{"compound": "free pair of neutral lutetium and tantalum atoms", "system": "pair potential normalized to the Coulomb repulsion of the bare nuclei, lowest electronic state obtained", "method": "scalar-relativistic r2SCAN", "remark": "not checked against measurements", "screening function (0.4 Å apart)": 0.0528, "screening function (0.45 Å apart)": 0.0413, "screening function (0.5 Å apart)": 0.0324, "screening function (0.6 Å apart)": 0.0199, "screening function (0.7 Å apart)": 0.0124, "screening function (0.8 Å apart)": 0.00796}